Simulation summary

* Ba2GeS4 (Ama2), on the lattice of Ba2SiS4: DD-r2SCANH theoretical energy band gap 4.43 eV
* ordered In0.2Al0.8Sb (I-4m2), biaxially strained by -1.6% in the (001) plane: HSE06 theoretical energy band gap 1.57 eV
* RbLaIn2I6 (R3): PBEsol (remark: doubtful: two programs disagree under PBEsol) theoretical energy band gap 2.00 eV
* LaSc3S4 (Pm-3m), biaxially strained by -1.5% in the (001) plane: r²SCAN theoretical energy band gap 0.00 eV
* Mg2CuGaSe4 (I-42m): r²SCAN theoretical energy band gap 1.44 eV
* ZrSiO4 (Pnc2), on the lattice of TiSiO4: HSE06 theoretical energy band gap 5.93 eV; vs measured: unstrained ZrSiO4 (amorphous): band gap = 6.0 eV
* Ca2Zn3O5 (R-3m): mBJ theoretical energy band gap 4.05 eV
* ScBi2SbS6 (P1), uniaxial [001] strain of -1.2%: r²SCAN theoretical energy band gap 1.92 eV